r²SCAN+rVV10//rev-vdW-DF2 predicts that the reaction N2O* → NO* + N* on Mo(110) precovered with 1.8 CH2CHCHCH2 per nm² (1.12 nm² cell) (remark: the same calculation in rev-vdW-DF2 missed its lab check on clean surfaces' barriers; the layer rearranges into a lower form than its reference; the layer has a lower arrangement that the search missed; the layer rearranges into a higher form than its reference, and a lower one may exist) has a reverse activation barrier from the separately adsorbed products of 3.01 eV.

RPBE//rev-vdW-DF2 gives the dissociation of adsorbed CH3CH2OH into adsorbed CH3CH2O and H on Ir(111) with 1.9 preadsorbed Cp ligands per nm² (lateral cell area: 1.61 nm²) (remark: the layer has a lower arrangement that the search missed) a reverse activation barrier from the separately adsorbed products of 0.52 eV.

r²SCAN+rVV10//rev-vdW-DF2 gives the surface reaction CH3CH2I(ad) → CH3CHI(ad) + H(ad) on ethylbenzene-modified Ru(0001) (1.3 molecules nm⁻²) (1.59 nm² cell, PhEt: ethylbenzene) (remark: the same calculation in rev-vdW-DF2 missed its lab check on clean surfaces' barriers; an adsorbed state may be short-lived; further bonds break past the saddle; the top lies below the separated reactants or products) a reverse activation barrier from the separately adsorbed products of -0.46 eV.

RPBE//rev-vdW-DF2 predicts that the reaction SiHI3* → SiHI2* + I* on Ni-terminated δ-Ni2Si(100) (axes b < a < c) precovered with 2.9 PF3 per nm² (1.05 nm² cell) (remark: the layer rearranges into a higher form than its reference, and a lower one may exist) has a reverse activation barrier from the separately adsorbed products of 1.17 eV and an energy of the transition state relative to the gas-phase reactant of 0.02 eV.